DFT results

Crystal & Case & Functional & Remark & ⁷⁵As A-tensor principal value closest to zero [MHz] & ⁷⁵As principal hyperfine coupling constant of intermediate magnitude [MHz] & ⁷⁵As A-tensor principal value A$_3$ (ordered by increasing magnitude) [MHz] \\
\hline
GaAs & arsenic on the gallium site paired with a vacancy on the gallium sublattice, charge 0, spin 1/2, about C1 symmetry, nucleus: As with 3 Ga at 2.43 to 2.46 Å, with the most spin & DFT-HSE06 & probably depends on the cell's size; the isotropic part lacks core polarization; in a test radical the isotropic part was over 25% off the all-electron value & 215 & 217 & 701 \\